First-principles data

Within transition-state theory on optB88-vdW//r2SCAN+rVV10, the reaction nPrCOOH → C4H7O2* + H* (by C-H scission; nPrCOOH = butanoic acid) on clean Ru(0001) (lateral cell area 1.01 nm², under 10 Pa of gas) (remark: r2SCAN+rVV10 missed its lab check on sticking probabilities) is found to have a Arrhenius activation energy of the reaction from the adsorbed state (250 °C) of 0.39 eV, a log10 of the rate constant of the reaction from the adsorbed state in s⁻¹ (250 °C) of 8.2, a log10 of the reverse rate constant in s⁻¹ (250 °C) of 5.7 and a log10 of the reaction probability per collision (250 °C) of 0.0.
The reaction aniline → NHPh* + H* (by N-H scission) on bare amorphous Al2O3 (1.11 nm² cell, gas at 10 Pa) was studied in transition-state theory on r2SCAN+rVV10 (remark: this method missed its lab check on sticking probabilities; one patch of a glass that a learned potential made), where its Arrhenius activation energy of the reaction from the adsorbed state (250 °C) equals 0.78 eV, its log10 of the prefactor of the reaction from the adsorbed state in s⁻¹ (250 °C) equals 13.2, its log10 of the rate constant of the reaction from the adsorbed state in s⁻¹ (250 °C) equals 5.8, its log10 of the reverse rate constant in s⁻¹ (250 °C) equals 5.1 and its log10 of the forward rate per site in s⁻¹, ignoring the reverse reaction (250 °C) equals 4.4.
Within transition-state theory on optB88-vdW//r2SCAN+rVV10, the reaction O-H* + SiH3Me → O-SiH2Me* + H2 (SiH3Me = methylsilane) on amorphous HfO2 film surface with an areal OH density of 6.7/nm² (lateral cell area 1.19 nm², under 10 Pa of gas) (remark: r2SCAN+rVV10 missed its lab check on sticking probabilities; one patch of a glass that a learned potential made; other bonds change too) is found to have a Arrhenius activation energy of the reaction from the adsorbed state (250 °C) of 0.64 eV, a log10 of the rate constant of the reaction from the adsorbed state in s⁻¹ (250 °C) of 4.8, a log10 of the reverse rate constant in s⁻¹ (250 °C) of 1.0 and a log10 of the reaction probability per collision (250 °C) of -5.7.
The reaction [C2F3O2]* + Ru(EtCp)2 → EtCp* + [C2F3O2]Ru(EtCp) (Ru(EtCp)2 = bis(ethylcyclopentadienyl)ruthenium) at a full inhibitor layer of CF3COOH (bound by CF3COOH + OH* → C2O2F3* + H2O; 3.4 per nm²) on amorphous SiO2 film surface with an areal OH density of 4.1/nm² (lateral cell area 1.45 nm², under 10 Pa of gas) was studied in transition-state theory on r2SCAN+rVV10 (remark: not checked against measurements; crowded by its periodic images; from a constrained structure, not a true saddle; one patch of a glass that a learned potential made; the slab has a lower form; with estimated vibrations), where its Arrhenius activation energy of the reaction from the adsorbed state (250 °C) equals 3.32 eV, its log10 of the prefactor of the reaction from the adsorbed state in s⁻¹ (250 °C) equals 11.1 and its log10 of the rate constant of the reaction from the adsorbed state in s⁻¹ (250 °C) equals -21.0.
The reaction HfCl4 → HfCl3* + Cl* at a full inhibitor layer of ethanethiol (bound by EtSH → C2H5S* + ½ H2; 6.1 per nm²), less one molecule per cell, on clean W(110) (lateral cell area 1.48 nm², under 10 Pa of gas) was studied in transition-state theory on rev-vdW-DF2//r2SCAN+rVV10 (remark: not checked against measurements; from a constrained structure, not a true saddle; the top may be a constrained point on the way into the layer; with estimated vibrations), where its Arrhenius activation energy of the reaction from the adsorbed state (250 °C) equals 0.34 eV, its log10 of the rate constant of the reaction from the adsorbed state in s⁻¹ (250 °C) equals 8.9, its log10 of the reverse rate constant in s⁻¹ (250 °C) equals 1.9 and its log10 of the forward rate per site in s⁻¹, ignoring the reverse reaction (250 °C) equals -1.3.
Within transition-state theory on r2SCAN+rVV10, the reaction [C5H7O2]* + Mo(cht)(CO)3 → [C5H7O2]Mo(cht)(CO)2* + CO (Mo(cht)(CO)3 = tricarbonyl(cycloheptatriene)molybdenum) at a full inhibitor layer of acetylacetone (enol) (bound by Hacac + NH2* → C5H7O2* + NH3; 3.4 per nm²) on amorphous Si3N4 with 4.3 NH2 and 4.3 NH per nm² (1.16 nm² cell, gas at 10 Pa) (remark: not checked against measurements; an unconfirmed saddle; its edge-sharing tetrahedra may be unusually reactive; one patch of a glass that a learned potential made; the slab has a lower form; with estimated vibrations) is found to have a Arrhenius activation energy of the reaction from the adsorbed state (250 °C) of 1.36 eV, a log10 of the prefactor of the reaction from the adsorbed state in s⁻¹ (250 °C) of 13.2, a log10 of the rate constant of the reaction from the adsorbed state in s⁻¹ (250 °C) of 0.1, a log10 of the reverse rate constant in s⁻¹ (250 °C) of 9.7 and a log10 of the reaction probability per collision (250 °C) of -12.6.
Within transition-state theory on optB88-vdW//r2SCAN+rVV10, the reaction [C6H5S]* + Ru(tmm)(CO)3 → [C6H5S]Ru(tmm)(CO)2* + CO (Ru(tmm)(CO)3 = tricarbonyl(trimethylenemethane)ruthenium) at a full inhibitor layer of benzenethiol (bound by PhSH → C6H5S* + ½ H2; 2.8 per nm²) on clean TiN(100) (lateral cell area 1.78 nm², under 10 Pa of gas) (remark: not checked against measurements; a higher saddle may lie on the way; a spectator ligand has slipped on or left its metal; an unconfirmed saddle; its electronic state is in doubt; with estimated vibrations) is found to have a Arrhenius activation energy of the reaction from the adsorbed state (250 °C) of 1.37 eV and a log10 of the rate constant of the reaction from the adsorbed state in s⁻¹ (250 °C) of -1.9.
Within transition-state theory on r2SCAN+rVV10, the reaction Hf(NMe2)4 → C8H23HfN4* + H* (by C-H scission; Hf(NMe2)4 = tetrakis(dimethylamido)hafnium) at a full inhibitor layer of 3-hexyne (bound by hexyne → C6H9* + ½ H2; 2.7 per nm²), less one molecule per cell, on clean Cu(111) (lateral cell area 1.48 nm², under 10 Pa of gas) (remark: not checked against measurements; an unconfirmed saddle; the inhibitors move aside, over an unknown barrier; with estimated vibrations) is found to have a Arrhenius activation energy of the reaction from the adsorbed state (250 °C) of 1.03 eV, a log10 of the prefactor of the reaction from the adsorbed state in s⁻¹ (250 °C) of 9.9, a log10 of the rate constant of the reaction from the adsorbed state in s⁻¹ (250 °C) of 0.0, a log10 of the reverse rate constant in s⁻¹ (250 °C) of 9.1 and a log10 of the reaction probability per collision (250 °C) of -11.3.